Simulation summary

compound  symmetry  system  theory  remark  result
monoclinic TiNbN2  P2/m  (001) in-plane biaxial strain of +1.6%  DFT-r2SCAN  -  electronic density of states near the Fermi level (within about 0.4 eV) 0.438 states/eV per atom; E(ε) − E(0) 7.694 meV per atom; average in-plane stress (tensile positive) 7.684 GPa
orthorhombic TaNbO4  Pmmm  under uniaxial strain of +1.2% in the [010] direction  DFT-PBEsol  -  electronic density of states near the Fermi level (within about 0.4 eV) 0.410 states/eV per atom; σ_uniaxial (tensile > 0) 5.533 GPa
rhombohedral ZrTi4V2N7  R3m  -  DFT-r2SCAN  -  electronic density of states near the Fermi level (within about 0.4 eV) 0.517 states/eV per atom
tetragonal K3PtO2  P4_2/mnm  -  DFT-PBE  doubtful  electronic density of states near the Fermi level (within about 0.4 eV) 0.744 states/eV per atom
monoclinic TiNb2N3  C2/m  (001) in-plane biaxial strain of +1.5%  DFT-r2SCAN  -  electronic density of states near the Fermi level (within about 0.4 eV) 0.438 states/eV per atom
NiAs-type CrSb  P6_3/mmc  spin-unpolarized  DFT-PBEsol  -  electronic density of states near the Fermi level (within about 0.4 eV) 1.229 states/eV per atom
orthorhombic NbMoV2Se8  Pmmm  -  DFT-r2SCAN  -  electronic density of states near the Fermi level (within about 0.4 eV) 0.650 states/eV per atom; spin polarization P close to the Fermi level 51.16 %
Mn2NiPd  Pmmm  on the lattice of Mn2PtPd  optB86b-vdW  -  electronic density of states near the Fermi level (within about 0.4 eV) 0.661 states/eV per atom; maximum site-projected spin moment 3.675 μ_B